Simulation summary

Si, zinc–gallium complex (Zn<sub>Si</sub>–Ga<sub>Si</sub>), charge 0, spin 1/2, about Cs symmetry, nucleus: Si with 1 Zn at 2.32 Å and 3 Si at 2.33 to 2.36 Å, 4.06 Å from the atom with the most spin / PBEsol on HSE06 geometries (remark: probably depends on the cell's size; rough, as it's sensitive to the k-mesh; the isotropic part lacks core polarization) / A<sub>iso</sub>(²⁹Si) 5.92 MHz / anisotropic ²⁹Si hyperfine constant b (A∥ = a + 2b) -1.26 MHz
3C-SiC (space group F-43m), N on C's site next to a vacancy of C, 3C polytype, charge 0, spin 1/2, about Cs symmetry, nucleus: Si with 4 C at 1.88 to 1.89 Å, 3.05 Å from the atom with the most spin, mean of 2 alike / PBEsol on HSE06 geometries (remark: the isotropic part lacks core polarization) / A<sub>iso</sub>(²⁹Si) -7.43 MHz / anisotropic ²⁹Si hyperfine constant b (A∥ = a + 2b) -1.51 MHz